DFT results

PET-MAD-S 1.6 (machine-learned potential) gives TlInF6 in R-3 a bulk modulus of 28 GPa.

PET-OMAD-S (machine-learned potential) gives Lu4SnTe4 in C2/m a bulk modulus of 27 GPa.

MACE-MPA-0 (machine-learned potential) predicts that WTa5Al2 in P-4m2 has a bulk modulus of 197 GPa.

MACE-MPA-0 (machine-learned potential) predicts that CaLaGa4 in F-43m has a bulk modulus of 51 GPa.